DFT results

Within DFT-r2SCAN, NASICON-type sodium zirconium phosphate (at 300 K) is found to have a lattice thermal conductivity of 2.1 W/(m K), an isotopically pure lattice thermal conductivity of 2.1 W/(m K), a lattice thermal conductivity in 100 nm grains of 1.8 W/(m K), a lattice thermal diffusivity of 1.1 mm²/s and a heat capacity weighted anharmonic linewidth percent of frequency of 3.7.